Simulation summary

With harmonic transition-state theory on RPBE//rev-vdW-DF2, we obtain for BH3* → BH2* + H* on Ru(0001) precovered with 1.3 hfac nm⁻² (1.59 nm² cell, hfac: hexafluoroacetylacetonate) (remark: any barrier to entering the layer is left out) a log₁₀ of the reaction probability per gas-surface collision at 300 °C, without blocking by the layer of 0.0.